Simulation summary

compound  symmetry  case  theory  work function [eV]
BaFe2H6  P6/mmm  (10-11) surface, 12.3 Å film  GGA-PBEsol  3.57